We ran r2SCAN ΔSCF on r2SCAN+rVV10 geometries on an N atom (in C12H29N3Ta; bonded to C and Ta) of the adsorbed product of the step O-H* + Ta(NtBu)(NEt2)3 → O-Ta(NtBu)(NEt2)2* + HNEt2 on amorphous InGaZnO4 with 6.9 OH per nm² (coverage 0.86 per nm²) (remark: not checked against measurements; one small patch, and a learned potential made the glass; the surface is metastable, as it has a lower form; the product may have lower forms) and found that its core-level N 1s binding-energy shift (relative to N bonded to C and Ta in gaseous Ta(NtBu)(NEt2)3) is -0.51 eV, its initial-state part of the N 1s shift (relative to N bonded to C and Ta in gaseous Ta(NtBu)(NEt2)3) is 0.26 eV and its final-state (screening) part of the N 1s shift (relative to N bonded to C and Ta in gaseous Ta(NtBu)(NEt2)3) is -0.77 eV.

We ran r2SCAN ΔSCF on HSE06 geometries on an N atom (bonded to 4 Si at 1.78 to 1.95 Å; 3.5 Å from the defect's centre; 3.5 Å into the amorphous Si3N4 from the interface at the metal face (0001) of Al0.25Ga0.75N) at an N vacancy (charge +3; 5.3 Å into the amorphous Si3N4 from the interface at the N face (000-1) of Al0.25Ga0.75N) in a stack of Si3N4 on the polar faces of Al0.25Ga0.75N (remark: atoms' shifts narrowly missed their lab check; one small model of the interface; includes a wider rearrangement of the stack; atoms move off their sites; includes this model's interface dipole) and found that its N 1s BE shift (reference: mean line position inside defect-free Al0.25Ga0.75N) is 2.47 eV.

We ran RPBE ΔSCF on r2SCAN+rVV10 geometries on an N atom (bonded to 2 C and Ta, and to Rh of the surface; one of 3 alike) of intact adsorbed Ta(NMe2)5 on adsorbate-free Rh (111) facet (coverage 1.01 × 10¹⁴ cm⁻²) (remark: not checked against measurements; at best metastable, as a reacted form is lower) and found that its core-level N 1s binding-energy shift (relative to N bonded to 2 C and Ta in gaseous Ta(NMe2)5, a mean over 5 such atoms, after adding the adsorbate-free surface's work function) is 0.53 eV.

We ran HSE06 ΔSCF on r2SCAN+rVV10 geometries on an N atom (in C12H29N3Ta; bonded to 2 C and Ta; one of 2 alike) of the adsorbed product of the step O-H* + Ta(NtBu)(NEt2)3 → O-Ta(NtBu)(NEt2)2* + HNEt2 on amorphous HfO2 with 6.7 OH groups/nm² (coverage 0.84 × 10¹⁴ cm⁻²) (remark: not checked against measurements; one small patch, and a learned potential made the glass; the product may have lower forms) and found that its ΔE_B(N 1s) w.r.t. N bonded to 2 C and Ta in gas-phase Ta(NtBu)(NEt2)3 is -1.02 eV.

When an N atom (in C3H10AlN2O; bonded to H, N and Al; accepting an H bond from N) of the adsorbed product of the step N-AlMe(OiPr)* + N2H4 → N-Al(OiPr)(NHNH2)* + CH4 (earlier: AlMe2(OiPr) monomer binds at N-H and loses Me as CH4) on (10-10) surface of AlN with one NH2 group bound to each outermost aluminum atom and one hydrogen atom to each outermost nitrogen atom (coverage 1.08 × 10¹⁴ cm⁻²) is calculated with PBEsol ΔSCF on r2SCAN+rVV10 geometries (remark: not checked against measurements; the product may have lower forms), the N 1s core-level shift with respect to N bound to 2 H and another N in gaseous N2H4 is -3.18 eV.

When an N atom (bonded to 2 C and Hf; one of 2 alike) of intact adsorbed HfCp(NMe2)3 on adsorbate-free W (110) facet (coverage 0.88 × 10¹⁴ cm⁻²) is calculated with r2SCAN ΔSCF on r2SCAN+rVV10 geometries (remark: not checked against measurements; partly dissociated, with a bond stretched by over 18%), the core-level N 1s binding-energy shift (relative to N bonded to 2 C and Hf in gaseous HfCp(NMe2)3, a mean over 3 such atoms, after adding the adsorbate-free surface's work function) is -0.21 eV, the initial-state part of the N 1s shift (relative to N bonded to 2 C and Hf in gaseous HfCp(NMe2)3, a mean over 3 such atoms, after adding the adsorbate-free surface's work function) is 1.60 eV and the final-state (screening) part of the N 1s shift (relative to N bonded to 2 C and Hf in gaseous HfCp(NMe2)3, a mean over 3 such atoms, after adding the adsorbate-free surface's work function) is -1.81 eV.

When an N atom (bonded to 1 N at 1.49 Å, 2 Si at 1.81 to 1.88 Å and 1 Al at 1.97 Å; bonded to the added Al; 2.7 Å into the amorphous Si3N4 from the interface) at a Si dangling bond (backed by three N) with Al in place of the Si (charge +2; 1.4 Å into the amorphous Si3N4 from the interface) in a stack of layer of SiO2 on top of Si3N4 is calculated with r2SCAN ΔSCF on HSE06 geometries (remark: atoms' shifts narrowly missed their lab check; one small model of the interface; atoms move off their sites), the N 1s chemical shift from the average binding energy in the bulk-like region of the amorphous Si3N4 in the absence of the defect is 3.67 eV.

When an N atom (bonded to 2 C and Si) of intact adsorbed SiH3(NiPr2) on bare anatase TiO2(101) (coverage 0.86 per nm²) is calculated with HSE06 ΔSCF on r2SCAN+rVV10 geometries (remark: not checked against measurements), the N 1s core-level shift with respect to gaseous SiH3(NiPr2) (its N bound to 2 C and Si) is -0.11 eV.